Calculated properties

At the vdW-DF-cx level, WSe3 [Pm-3m, No. 221] (+2.4% (001) biaxial strain) shows a volume of 31 Å³ per atom.

According to r2SCAN+D4, Zn2MgF6 [P-31m, No. 162] has a hole mass (harmonic mean over directions) of 2.224 m_e.